intermetallic Ag₂AuZn₅ in I4/mmm
functional: r²SCAN
plasma frequency: 8.73 eV
rms Fermi velocity: 14.3 ×10⁵ m/s
resistivity times mean free path: 9.49 ×10⁻¹⁶ Ω m²
lowest plasma frequency: 8.53 eV
highest plasma frequency: 8.83 eV
resistivity times mean free path along best axis: 9.25 ×10⁻¹⁶ Ω m²

intermetallic Sc₂WRh₉ in P4/mmm
functional: r²SCAN
plasma frequency: 4.78 eV
rms Fermi velocity: 3.73 ×10⁵ m/s
resistivity times mean free path: 9.31 ×10⁻¹⁶ Ω m²
lowest plasma frequency: 4.31 eV
highest plasma frequency: 5.00 eV
resistivity times mean free path along best axis: 8.47 ×10⁻¹⁶ Ω m²

intermetallic Sr₂Mg₃In₄Al in P4̄m2
functional: r²SCAN
plasma frequency: 4.41 eV
rms Fermi velocity: 7.56 ×10⁵ m/s
resistivity times mean free path: 21.1 ×10⁻¹⁶ Ω m²
lowest plasma frequency: 2.27 eV
highest plasma frequency: 5.15 eV
resistivity times mean free path along best axis: 16.3 ×10⁻¹⁶ Ω m²

Y3AuS in Pnma
functional: r2SCAN+rVV10
plasma frequency: 1.88 eV
rms Fermi velocity: 2.84 ×10⁵ m/s
resistivity times mean free path: 41.7 ×10⁻¹⁶ Ω m²
lowest plasma frequency: 0.86 eV
highest plasma frequency: 2.86 eV
resistivity times mean free path along best axis: 18.5 ×10⁻¹⁶ Ω m²

TiRuB (titanium ruthenium boride) in Pbam
functional: r²SCAN
plasma frequency: 2.20 eV
rms Fermi velocity: 2.72 ×10⁵ m/s
resistivity times mean free path: 29.6 ×10⁻¹⁶ Ω m²
lowest plasma frequency: 1.16 eV
highest plasma frequency: 3.09 eV
resistivity times mean free path along best axis: 15.7 ×10⁻¹⁶ Ω m²

intermetallic SrAu₂InGa in I4̄m2
functional: r²SCAN
plasma frequency: 5.80 eV
rms Fermi velocity: 7.84 ×10⁵ m/s
resistivity times mean free path: 12.2 ×10⁻¹⁶ Ω m²
lowest plasma frequency: 4.80 eV
highest plasma frequency: 6.23 eV
resistivity times mean free path along best axis: 10.6 ×10⁻¹⁶ Ω m²

Ba2Ag3AlGe4 in P-4m2
functional: r²SCAN
plasma frequency: 4.08 eV
rms Fermi velocity: 6.45 ×10⁵ m/s
resistivity times mean free path: 21.0 ×10⁻¹⁶ Ω m²
lowest plasma frequency: 2.18 eV
highest plasma frequency: 4.76 eV
resistivity times mean free path along best axis: 16.2 ×10⁻¹⁶ Ω m²

intermetallic La₂Au in Cmc2₁
functional: r²SCAN
plasma frequency: 2.69 eV
rms Fermi velocity: 3.11 ×10⁵ m/s
resistivity times mean free path: 22.1 ×10⁻¹⁶ Ω m²
lowest plasma frequency: 2.22 eV
highest plasma frequency: 3.34 eV
resistivity times mean free path along best axis: 15.0 ×10⁻¹⁶ Ω m²

Mg₃Ir₂P₂ (magnesium iridium phosphide) in Cmcm
functional: r²SCAN
plasma frequency: 2.37 eV
rms Fermi velocity: 3.75 ×10⁵ m/s
resistivity times mean free path: 35.0 ×10⁻¹⁶ Ω m²
lowest plasma frequency: 1.68 eV
highest plasma frequency: 2.98 eV
resistivity times mean free path along best axis: 23.8 ×10⁻¹⁶ Ω m²

Zr₅In₃Se (zirconium indium selenide) in P6₃/mcm
functional: r²SCAN
plasma frequency: 2.07 eV
rms Fermi velocity: 2.40 ×10⁵ m/s
resistivity times mean free path: 29.6 ×10⁻¹⁶ Ω m²
lowest plasma frequency: 1.90 eV
highest plasma frequency: 2.38 eV
resistivity times mean free path along best axis: 23.3 ×10⁻¹⁶ Ω m²

Pr2NiGa12 in P4/nbm
functional: r²SCAN
plasma frequency: 3.96 eV
rms Fermi velocity: 6.89 ×10⁵ m/s
resistivity times mean free path: 25.4 ×10⁻¹⁶ Ω m²
lowest plasma frequency: 2.43 eV
highest plasma frequency: 4.53 eV
resistivity times mean free path along best axis: 20.0 ×10⁻¹⁶ Ω m²

intermetallic Ba₂CdGa₇ in P4̄m2
functional: r²SCAN
plasma frequency: 3.92 eV
rms Fermi velocity: 7.26 ×10⁵ m/s
resistivity times mean free path: 24.7 ×10⁻¹⁶ Ω m²
lowest plasma frequency: 2.67 eV
highest plasma frequency: 4.41 eV
resistivity times mean free path along best axis: 20.1 ×10⁻¹⁶ Ω m²